First-principles data

NaSi2 (space group P4132), (001) surface, 4.8 Å film; rSCAN; work function φ 3.63 eV
orthorhombic ZrTiN (space group #31); PET-MAD-S 1.6 (machine-learned potential) (remark: without LO-TO splitting); ω_max(Γ) 574 cm^-1